Computed values

When the intermediate in the aqueous oxidation of the Ge-Si bond of GeH-Si at a corner of a ten-atom cage cut from silicon and capped with H, as on a (111) face, with Si elsewhere (a cluster model of SiGe) by HO2⁻ (3 further explicit waters, etchant at 1 mol/L, multistep oxidation; at this point: with the bond whole) is calculated with ωB97M-V/SMD//B3LYP-D4, the Ge-Si Wiberg bond order (bond to the leaving group) is 0.42, the intrinsic atomic orbital charge on the central Ge is -0.36 e and the intrinsic atomic orbital charge on the leaving Si is 0.69 e.
We ran ωB97M-V/SMD//B3LYP-D4 on the second TS in the aqueous Ge-Si bond-breaking reaction between HF and the GeH(OH)2-SiH3 cluster model of SiGe (3 further explicit waters, etchant at 1 mol/L, associative path; at this point: Ge-Si breaks) and found that its Ge-Si Wiberg bond order (bond to the leaving group) is 0.09, its intrinsic atomic orbital charge on the central Ge is 1.53 e and its intrinsic atomic orbital charge on the leaving Si is -0.29 e.